## W4VC5 [P-6m2]
PBEsol results
remark: without LO-TO splitting
ω_max(Γ): 750 cm⁻¹

## chalcopyrite AgGaSe2
r²SCAN results
ΔH_f: -0.54 eV per atom
experiment: formation enthalpy -239.4 kJ/mol (298 K, EMF)

## Ba2HfOS3 [Immm]
DD-PBE0 results
calculated direct gap E_g,dir: 2.899 eV

## CdI2-type HfSe2
rVV10 results
cell volume per atom: 25.8 Å3/atom

## La4NAsSb2 [P2/m]
PET-OMAD-S (machine-learned potential) results
lowest ω_opt(Γ) (< 0 if imaginary): -160.9 cm⁻¹

## vacancy-ordered double perovskite Cs2SnBr6 [Fm-3m]
PET-OMat-S (machine-learned potential) results
cell volume per atom: 39.8 Å3/atom

## SnGePAs [R3m], on the lattice of ZnGePAs
PBEsol results
bulk resistivity × MFP, basal plane: 8.953 10⁻¹⁶ Ω m²
out-of-plane (c-axis) ρλ product: 9.535 10⁻¹⁶ Ω m²

## Sr2RuGa [R3m], -0.75% (0001) biaxial strain
WC+SOC results
density of states N(E) averaged over approximately E_F ± 0.2 eV: 0.805 states/eV per atom
Fermi-surface average of v_F: 3.653 10⁵ m/s

## PtS-type PtO
r²SCAN results
bulk modulus B_0: 213 GPa

## Sr5SSe4 [I4/mmm], at 3 GPa
r²SCAN results
(V − V_0)/V_0: -5.579 %

## HfPt2Ni [I4/mmm]
TPSS results
cell volume per atom: 15.1 Å3/atom

## SnTaNbO6 [Cm], +1% biaxial strain in the (001) plane, other dimensions held
LDA results
ΔE vs. the undeformed cell: 2.584 meV/atom
mean biaxial stress (tension positive): 2.890 GPa

## BeCd2S2Se [Imm2]
DD-r2SCANH results
calculated direct gap E_g,dir: 2.787 eV

## MoVS3Se [P3m1]
HSEsol results
calculated energy gap: 0.00 eV

## SrMg2Al2 [I4/mmm]
optB86b-vdW results
cell volume per atom: 25.3 Å3/atom

## Ga2Al3O8 [C2/m], -1% (010) biaxial strain
SevenNet-0 (machine-learned potential) results
remark: without LO-TO splitting
ω_max(Γ): 725 cm⁻¹